Calculated properties

| crystal | space group | system | theory | remark | result |
|---|---|---|---|---|---|
| Ag3Al | C2/c | Au substituting for Ag (next to 8 Ag and 4 Al), 1 in 24 | r2SCAN meta-GGA | - | DOS near E<sub>F</sub> (about ±0.4 eV) 0.271 states/eV per atom |
| In4GaAlSb6 | Pmm2 | P substituting for Sb (site 1 of 6), 1 in 12 | SCAN+rVV10 | doubtful | DOS near E<sub>F</sub> (about ±0.4 eV) 0.386 states/eV per atom |
| TiCoCuAl | F-43m | nickel substituting for copper (Ni<sub>Cu</sub>), sublattice concentration 1/8 | HSE06 hybrid DFT | - | DOS near E<sub>F</sub> (about ±0.4 eV) 0.527 states/eV per atom |
| Nb5Si3 | Fmmm | Au substituting for Si (site 2 of 3), 1 in 12 | GGA-PBEsol | - | DOS near E<sub>F</sub> (about ±0.4 eV) 0.404 states/eV per atom |
| Sc<sub>2</sub>TiZnN | P2/m | indium substituting for zinc (In<sub>Zn</sub>), sublattice concentration 1/6 | r2SCAN meta-GGA | - | DOS near E<sub>F</sub> (about ±0.4 eV) 0.515 states/eV per atom |
| Ba<sub>4</sub>AsSe<sub>2</sub> | P2<sub>1</sub>/m | neutral selenium antisite on the arsenic site (Se<sub>As</sub>), supercell of 28 atoms | r2SCAN meta-GGA | - | DOS near E<sub>F</sub> (about ±0.4 eV) 0.581 states/eV per atom |
| MoW<sub>2</sub>O<sub>8</sub> | Amm2 | - | r2SCAN meta-GGA | - | DOS near E<sub>F</sub> (about ±0.4 eV) 0.280 states/eV per atom |
| Pd<sub>5</sub>Au<sub>2</sub>Ag | Pbam | lithium substituting for silver (Li<sub>Ag</sub>), sublattice concentration 1/4 | EV93 | - | DOS near E<sub>F</sub> (about ±0.4 eV) 1.044 states/eV per atom |
| Cs<sub>2</sub>MoBr<sub>6</sub> | Fm-3m | - | r2SCAN+D3(BJ)-ATM | - | DOS near E<sub>F</sub> (about ±0.4 eV) 0.430 states/eV per atom; spin polarisation in the vicinity of the Fermi level 99.87 %; largest local magnetic moment (spin contribution) 1.706 μ_B |
| ScNi<sub>2</sub>Au | P4/mmm | - | vdW-DF3-opt1 | doubtful | DOS near E<sub>F</sub> (about ±0.4 eV) 0.387 states/eV per atom |
| Ni<sub>2</sub>H | P-3m1 | neutral carbon interstitial (C<sub>i</sub>), supercell of 27 atoms | OFR2 | - | DOS near E<sub>F</sub> (about ±0.4 eV) 1.048 states/eV per atom; total magnetic moment per cell 0.002 μ_B; largest local magnetic moment (spin contribution) 0.001 μ_B |
| Ta<sub>2</sub>Co | I4/mcm | - | BLYP | - | DOS near E<sub>F</sub> (about ±0.4 eV) 0.929 states/eV per atom |
| Y<sub>4</sub>BiS<sub>3</sub> | Cmmm | - | WC | - | DOS near E<sub>F</sub> (about ±0.4 eV) 0.391 states/eV per atom |
| Pt3Pd4Au | C2/m | neutral Pt vacancy (next to 8 Pd and 4 Pt), 32-atom cell | HSE06 hybrid DFT | - | DOS near E<sub>F</sub> (about ±0.4 eV) 1.050 states/eV per atom |
| Sr<sub>6</sub>Ga<sub>5</sub>N | R-3c | iron substituting for gallium (Fe<sub>Ga</sub>) (3-fold site), sublattice concentration 1/10 | r2SCAN meta-GGA | - | DOS near E<sub>F</sub> (about ±0.4 eV) 0.366 states/eV per atom; spin polarisation in the vicinity of the Fermi level -26.63 %; total magnetic moment per cell 1.166 μ_B; largest local magnetic moment (spin contribution) 3.021 μ_B |
| Co<sub>2</sub>PtNi | I4/mmm | neutral platinum antisite on the cobalt site (Pt<sub>Co</sub>), supercell of 36 atoms | r2SCAN meta-GGA | - | DOS near E<sub>F</sub> (about ±0.4 eV) 0.800 states/eV per atom; spin polarisation in the vicinity of the Fermi level -64.39 %; total magnetic moment per cell 44.01 μ_B; largest local magnetic moment (spin contribution) 2.092 μ_B |